Calculated properties

Formula & Symmetry & Case & Theory & Remark & Result \\
\hline
bare, unpassivated NiSi(010) (space group No. 62, Pnma setting, b shortest) & - & surface Si atom (bonded to 4 Ni and Si, and to W of the adsorbate; level with the adsorbate-free surface's top heavy atom) beside reacted WCl5 (split into Cl4W (on Ni and Si) and Cl (on Si)), areal coverage of 0.89 per square nanometer & r²SCAN+rVV10 & the thin slab distorts; the surface is metastable, as it has a lower form; other products may be lower & shortest Si–Ni bond length 2.34 angstrom; d$_{max}$(Si–Ni) 2.61 angstrom; interatomic distance between bonded Si atoms 2.46 angstrom; Si–W bond length to the adsorbate 2.40 angstrom \\
H_i near the a-SiO$_2$/1L-MoS$_2$ interface & - & site 0.4 Å deep in the MoS$_2$ monolayer from interface 1, bound to 1 O (charge +1) or to 1 S (charge -1) & TASK & one site in one model; shallow levels aren't counted; its depth differs with its charge & energetically favored charge state with E$_F$ at the top of the valence band of monolayer MoS$_2$ 1 e; energetically most favourable defect charge with the Fermi level at the CB edge of a single MoS$_2$ layer -1 e \\
*Mo(NH)(PF$_3$)$_3$ → *Mo(NH)(PF$_3$)$_2$ + *PF$_3$ on β-Mo$_2$N(001) (Mo/N-terminated) & - & - & RPBE//rev-vdW-DF2 & only an estimate, as no saddle converged & intrinsic activation energy of the surface step, from the adsorbed reactant 0.56 eV \\
SiO$_2$(101) (α-cristobalite, 4.9 single silanols/nm²) & - & reaction O-AlMe(OiPr)* + N2O → O-Al(OMe)(OiPr)* + N2 (oxidant's insertion; following O-H* + AlMe2(OiPr) → O-AlMe(OiPr)* + CH4; the grafted Al is bonded to one O and one OH of the surface), in-plane supercell area of 1.63 nm² & transition-state theory on r²SCAN+rVV10 & not checked against measurements & log10 k for the surface reaction of the adsorbed reactant (k in s⁻¹, 300 °C) -2.7; log10 k for the surface reaction of the adsorbed reactant (k in s⁻¹, 400 °C) -0.5 \\
Ru2Al3 & I4/mmm & Au migration by the vacancy mechanism, on Ru's site, paired with a vacancy of Ru & optB86b-vdW on r²SCAN geometries & the same calculation in r2SCAN missed its lab check; an upper bound & diffusion activation energy at constant vacancy concentration 3.02 eV \\
pristine Ru(0001) & - & band of the skeletal bend at C bonded to O and Ru (mixed with the skeletal bend at Ru bonded to C and 9 Ru; 2 modes per cell) at the reacting site before the step W(CO)5* → W(CO)4* + CO* (earlier: W(CO)6 dissociates at its bond to CO), in-plane cell area of 1.0 nm² & GGA-PBEsol & such values missed their lab check in r2SCAN+rVV10 & harmonic vibrational frequency (intensity-weighted average) 416 cm-1 \\
m-HfO$_2$ & - & Al–Lu defect pair (Al$_\text{Hf}$–Lu$_\text{Hf}$), charge -1, spin 1/2, about C1 symmetry, nucleus: Hf with 7 O at 2.02 to 2.30 Å, 2.14 Å from the atom with the most spin & PBEsol on HSE06 geometries & this charge is never the stable one; the isotropic part lacks core polarization & ¹⁷⁷Hf isotropic hyperfine parameter a$_{iso}$ -14.9 MHz; dipolar ¹⁷⁷Hf hyperfine coupling constant T (A∥ = a$_{iso}$ + 2T) 1.02 MHz \\
an extra N atom in amorphous Ta50Si20N30 & - & mean over cells, without zero-point energy & PBEsol on rescaled r²SCAN geometries & not checked against measurements; the glass itself settled at a site, which makes this unsure; a learned potential made the glass & solution energy per atom at the most stable site relative to N$_2$ gas -1.56 eV \\
complex of hydrogen with silicon-site nitrogen close to where Si$_4$O$_5$N$_2$ meets (001)-oriented Si & - & 7.3 Å deep in Si, measured from interface 1 & r²SCAN & one site in one model; not checked against measurements & dissociation energy for release of a free H atom, defect charge q = +1 in both initial and final states 2.50 eV \\
rutile GeO2 & P42/mnm & Al on Ge's site next to N on O's site, charge +4, C1 symmetry, local vibrational mode: the highest of 4 found about its light atoms & PBEsol at r²SCAN's lattice & its lab check passed, but had no case like this; the defect has a further local mode, which wasn't calculated; further local modes may be missing & harm. freq. 1224 cm-1 \\
bare CoSi2(111), ending in a Si-Co-Si trilayer & - & Mo atom (bonded to 5 Cl, and to Si and Co of the surface) of intact adsorbed MoCl5, coverage 0.91 per nm² & r²SCAN+rVV10 & at best metastable, as a reacted form is lower & shortest Mo–Cl bond length 2.34 angstrom; d$_{max}$(Mo–Cl) 2.59 angstrom; Mo(adsorbate)-Si(surface) bond distance 2.62 angstrom; Mo(adsorbate)-Co(surface) bond distance 2.83 angstrom; Δz above the uppermost heavy atom of the adsorbate-free surface 2.0 angstrom \\
the reaction Al(CH3CH(CH2)CH3)3* → Al(CH3CH(CH2)CH3)2* + CH3CH(CH2)CH3* on Al/Sc-terminated Al3Sc(111) precovered with 6.9 Br per nm² & - & 2.03 nm² cell & RPBE//rev-vdW-DF2 & the reactant is unbound in this method, so this means little & intrinsic activation energy of the surface step, from the adsorbed reactant 1.67 eV \\
cubic Si & No. 227 & Rh on Si's site at the 90° Shockley partial, Burgers vector 1/6⟨112⟩, line along ⟨110⟩, glide plane (111), core structure: glide set, with the single-period reconstruction, one defect per 15.4 Å of line & r²SCAN & - & d$_{NN}$(Rh) at the dislocation core, q = -1 2.28 angstrom; q_Löwdin(Rh) at the dislocation core, defect charge q = -1 0.18 e; separation between the most favourable binding site and the centre of the dislocation core in charge state -1 0.7 angstrom; Voronoi excess volume, before segregation, of its most favourable core site at charge -1 0.0 % \\
reaction Ir(hfac)(CO)2* → Ir(CO)2* + hfac* on Ir(211) precovered with 7.7 CO per nm² & - & 1.82 nm² cell, hfac: hexafluoroacetylacetonate & harmonic transition-state theory on optB88-vdW//rev-vdW-DF2 & the same calculation in rev-vdW-DF2 missed its lab check on clean surfaces' barriers; only an estimate, as no saddle converged; may be too fast, as any rise to the separated fragments isn't counted & log10(s$_r$) at 300 °C, with s$_r$ the reactive sticking coefficient without blocking by the layer 0.0 \\
ZrC & Fm-3m & in shear on (001) along [110], other stresses relaxed & r²SCAN & - & Cauchy shear stress τ under 1.4% shear deformation 2.29 GPa; Cauchy shear stress τ under 3.5% shear deformation 5.73 GPa; Cauchy shear stress τ under 7% shear deformation 11.4 GPa; Cauchy shear stress τ under 10.5% shear deformation 16.6 GPa; Cauchy shear stress τ under 14% shear deformation 21.1 GPa; Cauchy shear stress τ under 17.5% shear deformation 24.9 GPa \\
second transition state in the aqueous oxidation of the Si-Si bond of Si(SiH3)(SnH3)(OH)-SiH3 (a cluster model of SiGeSn) by H2O2 & - & 3 further explicit waters, etchant at 1 mol/L, multistep oxidation; at this point: Si-O forms, Si-Si breaks, O-O breaks and 2 H transfers & B3LYP-D4/C-PCM & - & Si(central)–Si(leaving) bond length 2.442 angstrom; magnitude of the imaginary vibrational frequency 483 cm-1 \\
the reaction cyclo[C(CH3)(SiH2)CHCHCHCH]* → (MeCp)* + SiH2* on Si-terminated ZrSi2(021) (axes c < a < b) & - & - & harmonic transition-state theory on r²SCAN+rVV10//rev-vdW-DF2 & the same calculation in rev-vdW-DF2 missed its lab check on barriers & log10 k$_f$(200 °C) in s⁻¹ 5.5; log10 k$_f$(300 °C) in s⁻¹ 6.9; log10 k$_f$(400 °C) in s⁻¹ 8.0; log10 of the backward rate constant in site⁻¹ s⁻¹ at 300 °C and unit coverages 1.9 \\
In_Hf defect near the interface between amorphous HfO$_2$ and the amorphous InGaZn$_4$O$_7$ beneath it & - & at a depth of 0.6 Å in amorphous HfO$_2$ from interface 2, 7-fold coordinated by O & HISS & one site in one model; a metastable level in HSE06; involves a charge at which the stack's own anions bond to each other; not converged with the cell's size; the same calculation in HSE06 missed its lab check & (+1/0) charge transition level above the VBM of amorphous InGaZn$_4$O$_7$ 2.58 eV \\
hydroxylated anatase TiO$_2$(001) at a terminal OH coverage of 4.7 nm⁻² & - & surface O atom (bonded to 2 Ti, and to Si of the adsorbate; 0.9 Å below the adsorbate-free surface's top heavy atom) beside intact adsorbed Si(nPr)(OMe)3, areal coverage of 0.78 per square nanometer & r²SCAN ΔSCF on r²SCAN+rVV10 geometries & its lab check passed, but had no case like this; the real surface's full reconstruction is left out & E$_B$(O 1s) (adsorbate-free surface E$_{vac}$ = 0, calibrated to one experimental line) 536.42 eV; ΔBE(O 1s) vs. the substrate peak 0.77 eV; initial-state contribution to the substrate-referenced oxygen 1s binding-energy shift 0.00 eV; final-state (screening) contribution to the O 1s binding energy shift from the substrate line 0.77 eV \\
all-amorphous HfO$_2$-on-InGa$_3$Zn$_2$O$_8$ stack & - & O atom (bonded to 2 Ga at 1.96 to 1.99 Å, 1 In at 2.07 Å and 1 Zn at 2.15 Å; 4.0 Å from the defect's centre; 2.6 Å into the amorphous InGa3Zn2O8 from the interface) at an O vacancy with 2 N in place of 2 O beside it (charge 0; 0.2 Å into the amorphous InGa3Zn2O8 from the interface) in a stack & HSE06 ΔSCF & atoms' shifts narrowly missed their lab check; one small model of the interface; includes a wider rearrangement of the stack; atoms move off their sites & O 1s chemical shift from the average binding energy in the bulk-like region of the amorphous InGa$_3$Zn$_2$O$_8$ in the absence of the defect 0.07 eV \\
amorphous Ga-Zn oxide (Ga:Zn = 2:1) & - & O atom (of a hydroxyl; neighbours Ga at 1.91 Å (which has 5 O), Zn at 1.94 Å (4 O); H at 0.975 Å; 0.97 Å from the defect) at interstitial H (charge +1; as a hydroxyl; nearest metals Zn at 2.3 Å, Ga at 2.4 Å, Ga at 2.9 Å, Zn at 3.0 Å and Ga at 3.1 Å), 1 eV broadening, energy scale calibrated to ZnO's measured peak & r²SCAN with a full core hole & such values missed their lab check; a learned potential made the glass; includes a lasting rearrangement of the glass & rising-edge energy at 0.25 Mb in the O K-edge absorption spectrum 533.89 eV; O K-edge XAS centroid (528–548 eV) 539.69 eV; O K-edge XAS peak position (1st of 2 peaks) 537.0 eV; absorption peak position E$_{peak}$ at the O K edge (peak 2 of 2) 542.3 eV \\
monoclinic ZrO2 & P21/c & C on O's site next to Si on Zr's site, charge +3, spin 1/2, on the O site with 3 Zr at a mean 2.09 Å, about C1 symmetry, nucleus: O with 1 C at 1.37 Å and 2 Zr at 2.14 to 2.21 Å, 1.37 Å from the atom with the most spin & HSE & - & smallest-magnitude principal value of the ¹⁷O hyperfine tensor 0.47 MHz; ¹⁷O principal hyperfine coupling constant (middle by magnitude) 1.85 MHz; ¹⁷O A-tensor eigenvalue of largest magnitude -38.0 MHz; core-polarisation term of the isotropic ¹⁷O HFCC 8.56 MHz \\
elementary step TiCl$_4$* → TiCl$_3$* + Cl* on Al$_3$Ti(110) (Al termination) with CH$_3$ pre-adsorbed at 7.1 per nm² & - & in-plane cell area 1.4 nm² & RPBE//rev-vdW-DF2 & the layer has a lower arrangement that the search missed; the surface itself rearranges; the layer rearranges into a higher form than its reference, and a lower one may exist; the search may have missed a lower arrangement of the layer; the layer is metastable; getting through the layer probably has a higher barrier; only an estimate, as no saddle converged & transition-state energy relative to the gas-phase reactant 2.62 eV \\
4H-SiC & - & Al–C defect pair (Al$_\text{Si}$–C$_\text{i}$), 4H polytype, charge +3, Cs symmetry, local vibrational mode: the 2nd highest of 7 found about its light atoms, mostly of atoms other than the defect's C and Al & RPBE at r²SCAN's lattice & further local modes may be missing & harm. freq. 1049 cm-1 \\